[HSE06 + one-dimensional multiphonon theory] HfZrO4 (Pc), C on O's site, on the O site with 1 Hf + 2 Zr neighbours at a mean 2.11 Å, net spin 1 μB at charge +1 and 0 μB at charge 0, in a metastable form at charge +1 (remark: one charge is never the lowest (negative U); the host also self-traps holes; depends on where the coupling is taken; such values missed their lab check badly, and real capture can be far faster): direct multiphonon hole capture cross-section at room temperature, charge state 0 = 3e-23 cm², direct multiphonon hole capture cross-section at 150 K, charge state 0 = 1.6e-24 cm², direct multiphonon hole capture cross-section at 450 K, charge state 0 = 5.5e-22 cm², hole capture coefficient C_p at room temperature by direct multiphonon capture, initial charge state 0 = 2.2e-16 cm³/s, activation energy of the hole capture cross section near 300 K for charge state 0 = 0.16 eV
[r2SCAN + one-dimensional multiphonon theory with HSE06 coupling] wurtzite gallium(III) nitride, Mn–Ge defect pair (Mn_Ga–Ge_Ga), N↑ − N↓ equivalent to 4 μB at q = +1 and 5 μB at q = 0 (remark: from an extrapolated curve; such values missed their lab check badly, and real capture can be far faster): direct multiphonon hole capture cross-section at room temperature, charge state 0 = 7.9e-17 cm²
[HSE06 + one-dimensional multiphonon theory] theta-aluminium oxide, Al vacancy, 4-fold O-coordinated Al site, mean distance 1.77 Å, total magnetic moment 2 μB for q = -1 and 1 μB for q = -2, metastable configuration for q = -1 (remark: from an extrapolated curve; near or past the s-wave limit, so it only shows fast capture; depends on where the coupling is taken; such values missed their lab check badly, and real capture can be far faster): direct multiphonon hole capture cross-section at room temperature, charge state -2 = 7.8e-13 cm², direct multiphonon hole capture cross-section at 150 K, charge state -2 = 1.5e-12 cm², direct multiphonon hole capture cross-section at 450 K, charge state -2 = 5.9e-13 cm², hole capture coefficient C_p at room temperature by direct multiphonon capture, initial charge state -2 = 3.6e-06 cm³/s, activation energy of the hole capture cross section near 300 K for charge state -2 = -0.02 eV
[HSE06 + one-dimensional multiphonon theory] quartz (silicon dioxide) (P3_221, trigonal), As–Al defect pair (As_Si–Al_Si), N↑ − N↓ equivalent to 1 μB at q = -1 and 0 μB at q = -2 (remark: one charge is never the lowest (negative U); the pair isn't bound at some charges; the repulsion is overstated; such values missed their lab check badly, and real capture can be far faster): electron capture cross-section σ_n at room temperature via direct multiphonon emission, defect charge q = -1 before capture = 4e-19 cm², electron capture cross-section σ_n at 150 K via direct multiphonon emission, defect charge q = -1 before capture = 1.4e-20 cm², electron capture cross-section σ_n at 450 K via direct multiphonon emission, defect charge q = -1 before capture = 2e-18 cm², electron capture coefficient C_n at room temperature by direct multiphonon capture, initial charge state -1 = 6.7e-12 cm³/s, thermal activation energy of σ_n near 300 K, electron capture at q = -1 = 0.11 eV
[r2SCAN + one-dimensional multiphonon theory with HSE06 coupling] rutile titania (P4_2/mnm, tetragonal), Mn-on-Ti substitution, N↑ − N↓ equivalent to 3 μB at q = 0 and 4 μB at q = -1 (remark: depends on the cell's size; the host also self-traps holes; other routes probably dominate; such values missed their lab check badly, and real capture can be far faster): direct multiphonon hole capture cross-section at room temperature, charge state -1 = 1.5e-20 cm²
[r2SCAN + one-dimensional multiphonon theory with HSE06 coupling] diamond cubic Si (Fd-3m), N on Si's site next to Sn on Si's site, net spin 0 μB at charge +1 and 1 μB at charge 0 (remark: from an extrapolated curve; such values missed their lab check badly, and real capture can be far faster): direct multiphonon hole capture cross-section at room temperature, charge state 0 = 1.4e-15 cm²
[HISS + one-dimensional multiphonon theory with HSE06 coupling] CuAu-I ordered InGaAs2 (P-4m2), Ag on Ga's site, net spin 0 μB at charge 0 and 1 μB at charge -1 (remark: the spin is unsure; other routes probably dominate; depends on where the coupling is taken; such values missed their lab check badly, and real capture can be far faster): direct multiphonon hole capture cross-section at room temperature, charge state -1 = 8.7e-17 cm²
[HISS + one-dimensional multiphonon theory with HSE06 coupling] monoclinic HfO2 (P21/c), vacancy of O next to a vacancy of O, on the O site with 3 Hf neighbours at a mean 2.08 Å and the O site with 3 Hf neighbours at a mean 2.08 Å, net spin 1 μB at charge +3 and 0 μB at charge +2 (remark: the pair isn't bound at some charges; from an extrapolated curve; other routes probably dominate; such values missed their lab check badly, and real capture can be far faster): electron capture cross-section σ_n at room temperature via direct multiphonon emission, defect charge q = +3 before capture = 3.8e-20 cm²
[DD-r2SCAN + one-dimensional multiphonon theory with HSE06 coupling] rhombohedral lanthanum aluminum oxide (R-3c, rhombohedral), Cu-on-Al substitution, N↑ − N↓ equivalent to 2 μB at q = 0 and 1 μB at q = -1 (remark: other routes probably dominate; such values missed their lab check badly, and real capture can be far faster): direct multiphonon hole capture cross-section at room temperature, charge state -1 = 1.5e-19 cm²
[DD-r2SCAN + one-dimensional multiphonon theory with HSE06 coupling] 4H-carborundum (P6_3mc, hexagonal), C–C defect pair (C_i–C_i), N↑ − N↓ equivalent to 1 μB at q = +1 and 0 μB at q = 0 (remark: other routes probably dominate; such values missed their lab check badly, and real capture can be far faster): electron capture cross-section σ_n at room temperature via direct multiphonon emission, defect charge q = +1 before capture = 7.7e-24 cm²
[DD-r2SCAN + one-dimensional multiphonon theory with HSE06 coupling] monoclinic gallia, H–Fe defect pair (H_i–Fe_Ga), Ga site with O coordination number 6 and average bond distance 2.00 Å, supercell moment 4 μB for charge +2, 5 μB for charge +1 (remark: the pair isn't bound at some charges; the host also self-traps holes; from an extrapolated curve; the repulsion is overstated; such values missed their lab check badly, and real capture can be far faster): direct multiphonon hole capture cross-section at room temperature, charge state +1 = 1.7e-20 cm²
[r2SCAN + one-dimensional multiphonon theory with HSE06 coupling] diamond-cubic germanium, N–Al defect pair (N_Ge–Al_Ge), N↑ − N↓ equivalent to 0 μB at q = 0 and 1 μB at q = -1 (remark: one charge is never the lowest (negative U); the carrier changes its orbital on the way; from an extrapolated curve; such values missed their lab check badly, and real capture can be far faster): electron capture cross-section σ_n at room temperature via direct multiphonon emission, defect charge q = 0 before capture = 5.1e-14 cm²
[HSE06 + one-dimensional multiphonon theory] tetragonal hafnium orthosilicate (HfSiO4) (I4_1/amd, tetragonal), Si-on-Hf antisite, N↑ − N↓ equivalent to 1 μB at q = +1 and 0 μB at q = 0 (remark: the same atoms are lower as another defect; such values missed their lab check badly, and real capture can be far faster): direct multiphonon hole capture cross-section at room temperature, charge state 0 = 1.9e-15 cm², direct multiphonon hole capture cross-section at 150 K, charge state 0 = 2.8e-15 cm², direct multiphonon hole capture cross-section at 450 K, charge state 0 = 1.4e-15 cm², hole capture coefficient C_p at room temperature by direct multiphonon capture, initial charge state 0 = 1.2e-08 cm³/s, activation energy of the hole capture cross section near 300 K for charge state 0 = -0.02 eV
[HSE06 + one-dimensional multiphonon theory] monoclinic indium gallium zinc oxide (InGaZnO4) (P2/m, monoclinic), vacancy–W defect pair (V_Ga–W_In), cation-ordered model, 6-fold O-coordinated In site, mean neighbour distance 2.19 Å, spin moment 2 μB at charge +2 and 1 μB at charge +1 (remark: such values missed their lab check badly, and real capture can be far faster): direct multiphonon hole capture cross-section at room temperature, charge state +1 = 8e-18 cm², direct multiphonon hole capture cross-section at 150 K, charge state +1 = 9.1e-19 cm², direct multiphonon hole capture cross-section at 450 K, charge state +1 = 2e-17 cm², hole capture coefficient C_p at room temperature by direct multiphonon capture, initial charge state +1 = 6.5e-11 cm³/s, activation energy of the hole capture cross section near 300 K for charge state +1 = 0.07 eV
[r2SCAN + one-dimensional multiphonon theory with HSE06 coupling] cubic zinc telluride (ZnTe) (F-43m, cubic), Ge-on-Zn substitution, N↑ − N↓ equivalent to 1 μB at q = +1 and 0 μB at q = 0 (remark: other routes probably dominate; depends on where the coupling is taken; such values missed their lab check badly, and real capture can be far faster): direct multiphonon hole capture cross-section at room temperature, charge state 0 = 1.4e-19 cm²
[HISS + one-dimensional multiphonon theory with HSE06 coupling] wurtzite AlN (P63mc), C on Al's site, net spin 0 μB at charge +1 and 1 μB at charge 0 (remark: one vibration describes it poorly; the carrier changes its orbital on the way; from an extrapolated curve; near or past the s-wave limit, so it only shows fast capture; such values missed their lab check badly, and real capture can be far faster): electron capture cross-section σ_n at room temperature via direct multiphonon emission, defect charge q = +1 before capture = 3.1e-13 cm²